Computed values

According to r2SCAN meta-GGA, the interface between zinc and silicon(001) has an interface energy per unit area of 0.855 J/m2.
At the r2SCAN+rVV10 level, I4/m Nb5Te4(100) on I4/mcm Ta2Ni(211) shows an interfacial work of separation of 2.29 J/m2, a smallest cross-interface atomic separation of 2.53 Å and a work function difference (Nb5Te4 minus Ta2Ni) of -0.269 eV.
According to r2SCAN+rVV10, a film of lithium cobalt oxide (10-14) on indium phosphide (100), coincidence cell 2 has a smallest cross-interface atomic separation of 1.69 Å.
At the r2SCAN+rVV10 level, P63/mmc Sr(0001) on I41/a BaWO4(101) (remark: this method failed a lab check: work of separation) shows an interfacial work of separation of 0.801 J/m2.
According to r2SCAN+rVV10, Pnma Na2S5(001) on Ibam Ba2ZnBi2(010) has an interfacial work of separation of 0.662 J/m2, a smallest cross-interface atomic separation of 2.67 Å and an interfacial dipole energy of 0.303 eV.
At the r2SCAN+rVV10 with HSE06 band edges level, Fm-3m ZrC(100) on Fm-3m Cs2ZrCl6(100) (remark: this method failed a lab check: a barrier's change between two metals on one substrate) shows an n-type barrier height of 1.20 eV and a p-type barrier height of 3.72 eV.
According to r2SCAN+rVV10, a film of zirconium monotelluride (10-11) on zirconium disilicide (001) has an interfacial work of separation of 2.25 J/m2, a smallest cross-interface atomic separation of 2.61 Å and a work function difference (ZrTe minus ZrSi2) of -1.22 eV.
According to r2SCAN+rVV10 with HSE06 band edges, P-31m BaSb2O6(10-11) on Cmcm Ta3N5(001) has a valence band offset (BaSb2O6 relative to Ta3N5) of -2.57 eV and a conduction band offset (BaSb2O6 relative to Ta3N5) of 0.0630 eV.